First-principles data

We ran HSE06 on r²SCAN geometries on a Zn atom (bonded to 4 O; 3.51 Å from the defect) at interstitial H (charge -1; as H on metal; nearest metals Zn at 1.7 Å, Zn at 1.7 Å, Ga at 3.1 Å, Ga at 3.2 Å and Ga at 3.4 Å) in amorphous gallium zinc oxide with an atomic Ga:Zn ratio of 1:1 (remark: such values missed their lab check; a learned potential made the glass; usually not the lowest form at this charge) and found that its ⁶⁷Zn NQCC (C_Q) is 23.8 MHz.
We ran PBEsol on the band of the O-H stretch of OH bonded to two Al (the higher in wavenumber of 2 such; 2 modes per cell) at the reacting site before the step O-H* + Ru(EtCp)2 → O-Ru(EtCp)* + EtCpH on hydroxylated α-Al$_{2}$O$_{3}$(0001) with a bridging OH density of 15.3 nm⁻² (1.4 nm² per periodic cell) (remark: not checked against measurements) and found that its IR intensity per cell with the field normal to the surface is 23 km/mol.
When a ferroelectric o-phase (Pca21) Hf$_{0.5}$Zr$_{0.5}$O$_{2}$ (001) layer between two grounded O-terminated IrO$_{2}$ (100) contacts (8 cation planes thick, ordered alloy, rutile IrO2 strained to fit the film, abrupt single-domain model, polarization counted from cubic fluorite, with 1/2 O added and 1/2 H added for each outermost cation at its top interface, polarized away from the top interface, at the interface that the polarization points away from) is calculated with r²SCAN+rVV10 (remark: not checked against measurements; the film reconstructed here), the density of atomic contacts across the interface between film-side H and electrode-side O is 1.3 per nm², the shortest contact distance between film H and electrode O atoms is 0.98 angstrom, the ⟨d⟩ of H(film)–O(electrode) contacts is 0.98 angstrom, the contact density N/A for O(film)–O(electrode) pairs is 2.5 per nm², the shortest O(film)–O(electrode) distance is 1.43 angstrom and the average length of contacts between film O and electrode O atoms is 1.46 angstrom.
We ran HSE06 ΔSCF on r²SCAN geometries on the O atom (of those within 4 Å) whose 1s level changes most at an O vacancy (charge +2) in amorphous 1:1:4 indium-gallium-zinc oxide (remark: not checked against measurements; a learned potential made the glass; without the cell's charged background, about 0.2 eV higher per unit of positive charge; some sites include a lasting rearrangement of the glass) and found that its average O 1s chemical shift from the mean oxygen binding energy in the defect-free film (24 sites) is 0.41 eV, its ΔBE(O 1s) relative to the O mean in the defect-free film (min of 24 sites) is -0.74 eV, its O 1s core-level shift (CLS) from the mean O 1s BE of the defect-free film, maximum across 24 sites is 1.33 eV, its O 1s XPS binding energy shift from the oxygen average of the defect-free film, mean of the 4 sites coordinated to 1 Ga and 3 Zn is 0.65 eV, its site-averaged O 1s CLS in 1 In + 1 Ga + 1 Zn coordination (5 sites, site BE minus mean O BE in the defect-free film) is 0.23 eV and its mean O 1s core-level binding-energy shift over the 4 sites bonded to 4 Zn (relative to the O mean in the defect-free film) is 0.34 eV.
We ran HSE06 on r²SCAN geometries on an O atom (bonded to 3 In; 3.31 Å from the defect) (the higher in coupling of 2 such) at interstitial H (charge +1; as a hydroxyl; nearest metals In at 2.7 Å, In at 2.7 Å, In at 2.7 Å, In at 3.2 Å and In at 3.8 Å) in glassy In$_{2}$O$_{3}$ (remark: such values missed their lab check; a learned potential made the glass; the structure isn't a minimum in HSE06) and found that its ¹⁷O quadrupole coupling C_Q (eQV_zz/h) is 5.26 MHz.
When the reaction O-H* + O-Pd(hfac)* → (O)2Pd* + Hhfac (later ligand exchange; following O-H* + Pd(hfac)2 → O-Pd(hfac)* + Hhfac; the grafted Pd is bonded to one O and one OH of the surface) on a-SiO$_{2}$ (4.1 OH/nm²) (A$_{cell}$ = 1.45 nm²) is calculated with RPBE//r²SCAN+rVV10 (remark: r2SCAN+rVV10 missed its lab check on barriers; may be largely strain; one patch of a glass that a learned potential made; the path ends above the lowest product, and the step's own rise may be far lower), the overall activation energy (maximum energy increase from any state to any later state, including desorption) is 2.09 eV.
When the gas-phase exchange SiH$_{2}$(CH$_{3}$)(N(CH$_{3}$)$_{2}$) + AlH$_{3}$ = SiH$_{3}$N(CH$_{3}$)$_{2}$ + AlH$_{2}$(CH$_{3}$) is calculated with ωB97X-D3(BJ), the ΔS of reaction at 1 bar and 298 K is 29.6 J/(mol K) and the zero-point energy correction to the reaction enthalpy is 1.4 kJ mol⁻¹.
When ZrCl4 adsorbed on bare Cu(110) (coverage 0.93 per nm², intact) is calculated with rev-vdW-DF2 (remark: the same calculation in r2SCAN+rVV10 missed its lab check), the electronic adsorption energy ΔE$_{ads}$, exothermic negative is -2.08 eV.
When silicon-site scandium paired with interstitial carbon ($\mathrm{Sc_{Si}}$–$\mathrm{C_{i}}$) in 4H-silicon carbide (at the k site of Si, total magnetic moment 0 μ_B for q = +1 and 1 μ_B for q = 0) is calculated with DD-r²SCAN (remark: from an extrapolated curve; such barriers missed their lab check, and real ones can be far lower), the classical e⁻ capture barrier (CCD curve crossing, q$_{initial}$ = +1) is 0.57 eV and the classical barrier to hole trapping by the defect in charge state 0, from configuration-coordinate curves is 0.38 eV.
When yttrium at a substitutional site ($\mathrm{Y_{Ge}}$) in germanium (Ge) (at the measured lattice, charge 0, spin 1/2, about C3v symmetry, nucleus: Ge with 3 Ge at 2.41 to 2.61 Å and 1 Y at 2.69 Å, 3.51 Å from the atom with the most spin, mean of 3 alike) is calculated with DD-PBE0 on HSE06 geometries (remark: this charge is never the stable one; probably depends on the cell's size; sensitive to the k-mesh; the isotropic part lacks core polarization), the ⁷³Ge Fermi contact hyperfine interaction is -16.9 MHz and the uniaxial part (A∥ − A$_{iso}$)/2 of the Ge-73 hyperfine tensor is -2.45 MHz.
When the recoil ejection of I from the surface of Si(111), with one H on each top Si atom, then modified (H replaced by I: 7.8 per nm²) (kick along the outward normal to the I atom, which has 1 I-Si bond to the surface and is outermost, 1.15 nm² cell at 0 K) is calculated with r²SCAN+rVV10 on r²SCAN geometries (remark: the same calculation in r2SCAN missed its lab check on differences between elements' cohesive energies), the frozen-geometry removal energy E$_{rem}$ of neutral I is 2.63 eV.
We ran r²SCAN molecular dynamics on the recoil ejection of Cl from the surface of initially bare Mo(100), then modified (added Cl: 5.1 per nm²) (kick along the outward normal to the Cl atom, which has 2 Cl-Mo bonds to the surface and is outermost, 0.79 nm² cell at 0 K) (remark: not checked against measurements) and found that its est. post-escape outward K.E. of Cl (recoil energy 4.962 eV) is 0.20 eV and its est. post-escape outward K.E. of Cl (recoil energy 6.799 eV) is 2.05 eV.
We ran RPBE on rescaled r²SCAN geometries on a freestanding 1.24-nm-thick (10$\bar{1}$0)-oriented thin film of ditantalum nitride (Ta$_{2}$N) (P$\bar{3}$m1, #164) (14-layer slab, Ta-terminated on both sides, outermost Ta–Ta interlayer spacing 0.89 Å before relaxation, transport along [0001] at 300 K) (remark: not checked against measurements; functionals differ widely on its moments) and found that its ballistic conductance per unit width is 11.5 G₀/nm, its ballistic conductance per unit cross-sectional area is 0.712 ×10¹⁵ S/m², its conductance per unit cross section relative to bulk in the ballistic limit is 0.797 and its conductivity normalised by its bulk value at the same constant τ is 0.364.
We ran r2SCAN on an O atom (bonded to 3 In and 1 Ga; 2.82 Å from the defect) at interstitial H (charge -1; as H on metal; nearest metals Ga at 1.7 Å, Ga at 1.9 Å, Ga at 2.8 Å, Ga at 2.9 Å and In at 3.3 Å) in amorphous 3:2:1 indium-gallium-zinc oxide (remark: such values missed their lab check; a learned potential made the glass; usually not the lowest form at this charge) and found that its ¹⁷O quadrupole coupling C_Q (eQV_zz/h) is 2.99 MHz and its quadrupolar asymmetry is 0.74.
We ran HSE06 on titanium-site gold ($\mathrm{Au_{Ti}}$) in antiferrodistortive strontium titanate (charge 0, spin 1/2, about C1 symmetry, nucleus: O with 1 Ti at 1.83 Å, 1 Au at 2.15 Å and 3 Sr at 2.56 to 2.80 Å, 2.15 Å from the atom with the most spin) (remark: this charge is never the stable one; some of the distortion may be the host's own) and found that its integrated p spin density inside the atomic PAW sphere is 0.148 electrons.
When Mg diffusion along the Mo(110)/Ti-terminated TiN(111) coincidence interface (14:13 coincidence cell, rotation angle 0.8°, TiN strained by 0.2% and -2.7%) is calculated with r2SCAN (remark: this method missed its lab check; an idealized interface), the activation enthalpy of diffusion in the [$\bar{1}$11] direction, including any defect formation enthalpy is 4.17 eV, the activation enthalpy of diffusion in the [1$\bar{1}$2] direction, including any defect formation enthalpy is 4.17 eV, the activation energy difference relative to bulk diffusion, along the easiest direction is -0.15 eV and the E$_{a}$,gb(min) − E$_{a}$,bulk + ΔE$_{seg}$ is -0.18 eV.
We ran r2SCAN on a Zn atom (bonded to 5 O; to 4 O without the defect; 3.62 Å from the defect) at an O vacancy with one H 2.8 Å away (charge -1; as H on metal; the missing O was bonded to 1 Ga and 2 Zn; the metals nearest to the vacant site are Zn at 1.5 Å, Ga at 1.6 Å, Zn at 1.9 Å, Zn at 3.2 Å and Zn at 3.5 Å) in amorphous gallium zinc oxide with an atomic Ga:Zn ratio of 1:5 (remark: not checked against measurements; a learned potential made the glass; metals trap two of the electrons, and in HSE06 such forms are almost never as stable as charge +1; without the cell's charged background, about 0.2 eV higher per unit of positive charge; with the core hole its sign may differ) and found that its initial-state Zn 1s core-level shift (CLS) from the mean Zn binding energy in the defect-free film is -0.07 eV and its change in the atom's initial-state Zn 1s binding energy on introducing the defect is -0.34 eV.
We ran RPBE//rev-vdW-DF2 on the reaction Pt(MeCp)(CH3)3* + O* → Pt(cyclo[C(CH2)CHCHCHCH])(CH3)3* + OH* on Pt(111) and found that its activation energy E$_{a}$ (reference: reactants adsorbed separately) is 0.78 eV.
We ran ωB97M-V//ωB97X-D3(BJ) on the gas-phase dissociative ionization e⁻ + YCl2(NMe2) → YCl2 + NMe2⁺ (rearranged) + 2 e⁻ (remark: not checked against measurements) and found that its thermodynamic threshold energy at 0 K is 9.56 eV.
We ran HSE06 on aluminum-site chromium ($\mathrm{Cr_{Al}}$) in ordered Ga$_{0.5}$Al$_{0.5}$Sb (P$\bar{4}$m2, #115) (chemically ordered alloy) and found that its nearest-neighbour Cr–Sb distance, charge state +1 is 2.67 angstrom, its Cr dopant offset from the lattice site at q = +1 is 0.09 angstrom, its nearest-neighbour Cr–Sb distance, charge state 0 is 2.66 angstrom, its Cr dopant offset from the lattice site at q = 0 is 0.09 angstrom, its nearest-neighbour Cr–Sb distance, charge state -1 is 2.67 angstrom and its Cr dopant offset from the lattice site at q = -1 is 0.03 angstrom.
When m-phase ZrO$_{2}$ (P21/c) containing strontium at 6.25% and tantalum at 12.5% of all cations (relaxed lattice parameters and positions (zero stress), one Zr$_{26}$Ta$_{4}$Sr$_{2}$O$_{64}$ SQS, no configurational averaging) is calculated with LDA (remark: not checked against measurements), the ε$_{∞}$ (mean) is 5.33.
We ran HSE06 on r²SCAN geometries on an O atom (bonded to 2 Ga and 1 Zn; 2.95 Å from the defect) at an O vacancy (charge +2; the missing O was bonded to 3 Ga; nearest metals Ga at 1.9 Å, Ga at 2.8 Å, Ga at 2.9 Å, Ga at 3.1 Å and Ga at 3.6 Å) in amorphous gallium zinc oxide with an atomic Ga:Zn ratio of 5:1 (remark: such values missed their lab check; a learned potential made the glass; includes a lasting rearrangement of the glass) and found that its ¹⁷O quadrupole coupling C_Q (eQV_zz/h) is 4.52 MHz.
We ran ωB97M-V//ωB97X-D3(BJ) on the gas-phase dissociation Si(NMe2)4⁺ → Si(NMe2)3 + NMe2⁺ (rearranged) (remark: not checked against measurements) and found that its D(0 K) is 2.79 eV.
We ran rev-vdW-DF2 on Ni(CH$_{2}$CHCH$_{2}$)(a) → Ni(a) + CH$_{2}$CHCH$_{2}$(a) on the Ni$_{2}$Al$_{3}$(10$\bar{1}$1) surface terminated by Al and found that its Ni-C bond length in the transition state (breaking bond) is 3.35 angstrom, its magnitude of the TS imaginary frequency with the slab atoms held fixed is 74 1/cm, its net atomic Bader charges summed over the adsorbate in the transition state is -2.48 e and its change in forward activation energy on including zero-point energy is -0.03 eV.
When an ordered monolayer of the sulfonic acid C8H18O3S (R-SO3H → RSO3* + H*, R = octyl, H* on a surface anion) on clean rutile SnO$_{2}$ (110) surface (packing density 2.33 molecules/nm², 1 per supercell) is calculated with optB88-vdW on rev-vdW-DF2 geometries (remark: this kind of calculation missed its lab check; sensitive to the slab's thickness; such changes were mostly too negative), the work function change upon coating (vacuum level shift, no band bending) is -1.21 eV.
We ran r²SCAN-D4//ωB97X-D3(BJ) on the gas-phase dissociative electron attachment e⁻ + Hf(NMe2)3(OSiH3) → Hf(NMe2)2(OSiH3) + NMe2⁻ (remark: not checked against measurements) and found that its thermodynamic threshold energy at 0 K is 3.45 eV.
When lanthanum-site aluminum paired with lanthanum-site aluminum ($\mathrm{Al_{La}}$–$\mathrm{Al_{La}}$) in A-type lanthanum oxide (charge +1, spin 1/2, about C1 symmetry, nucleus: La with 7 O at 2.35 to 2.88 Å, 2.75 Å from the atom with the most spin, mean of 2 alike) is calculated with HSE06 (remark: the isotropic part lacks core polarization), the A$_{iso}$(¹³⁹La) is -14.6 MHz and the ¹³⁹La dipolar hyperfine term A$_{dip}$ (A∥ = A$_{iso}$ + 2A_dip) is -1.02 MHz.
We ran HSE06 on interstitial silicon ($\mathrm{Si_{i}}$) in ordered Mg$_{0.25}$Zn$_{0.75}$Se (P$\bar{4}$3m, #215) (chemically ordered alloy) (remark: a lower state may be missing; a charge may not be stable; this method missed its lab check on levels) and found that its zero-phonon transition energy for hole capture by the q = +1 defect is 1.55 eV, its lattice relaxation energy for hole capture by the +1 charge state is 1.18 eV, its average phonon energy ⟨ħω⟩ for hole trapping at a defect of charge +1 is 17 meV, its lower-bound Huang-Rhys factor for capture of a hole by the defect with charge +1 is 68.5 and its ΔE$_{b}$ (classical, nonradiative hole capture, q = +1) is 0.03 eV.
When a Hf atom (in C8H24HfN4; bonded to 4 N, and to Cl of the surface) of reacted Hf(NMe2)4 (turned into C8H24ClHfN4 (with Cl from the slab, on Si)) on Si0.5Ge0.5(100)-(2×1), with one Cl on each dimer atom (coverage 0.82 per nm²) is calculated with r²SCAN ΔSCF on r²SCAN+rVV10 geometries (remark: its lab check passed, but had no case like this; one random arrangement of the alloy; its calibration, in a metal, may not carry over; other products may be lower; less sure for a transition metal in a compound), the E$_{B}$(Hf 4f7/2) (adsorbate-free surface E$_{vac}$ = 0, calibrated to one experimental line) is 20.70 eV.
When an In atom (with a share of the trapped electrons; neighbours O at 2.08, 2.30, 2.30, 2.37 and 2.51 Å; nearest metal In at 2.72 Å; 4.16 Å from the defect) at interstitial H (charge -1; as a hydroxyl; nearest metals Ga at 2.3 Å, Zn at 2.6 Å, Ga at 2.6 Å, In at 2.8 Å and In at 2.8 Å) in amorphous 2:1:3 indium-gallium-zinc oxide is calculated with HSE06 ΔSCF on r²SCAN geometries (remark: not checked against measurements; a learned potential made the glass; metals trap two of the electrons, and in HSE06 such forms are almost never as stable as charge +1; includes a lasting rearrangement of the glass; without the cell's charged background, about 0.2 eV higher per unit of positive charge), the In 3d chemical shift in binding energy, referenced to the average of all In sites in the defect-free film is -0.33 eV.
When hafnium-site tantalum paired with interstitial nitrogen ($\mathrm{Ta_{Hf}}$–$\mathrm{N_{i}}$) in monoclinic hafnium oxide (charge -3, spin 1/2, about C1 symmetry, nucleus: Hf with 7 O at 2.03 to 2.60 Å and 1 N at 2.23 Å, 3.42 Å from the atom with the most spin) is calculated with HSE06 (remark: hardly checked against measurements for such a metal; the isotropic part lacks core polarization), the ¹⁷⁷Hf isotropic hyperfine parameter a$_{iso}$ is 93.7 MHz and the dipolar ¹⁷⁷Hf hyperfine coupling constant T (A∥ = a$_{iso}$ + 2T) is -0.90 MHz.
When P-4m2 InAlP$_{2}$ doped with 1.4×10²¹ cm⁻³ Zn (12.5% of the In sites) (atomically ordered alloy, neutral dopants on a regular lattice, r2SCAN cell of the dopant-free crystal, SOC off) is calculated with r2SCAN (remark: not checked against measurements), the energy of the conduction valley at 0.21 of the way from Γ to Z relative to the band edge in the undoped host is 0.134 eV, the doped-minus-undoped energy of the conduction valley at 0.21 of the way from Γ to Z relative to the conduction band edge is -0.021 eV, the separation of the R conduction valley above the conduction band edge in the pristine host is 0.267 eV and the change on doping in the energy of the conduction valley at R relative to the band edge is -0.018 eV.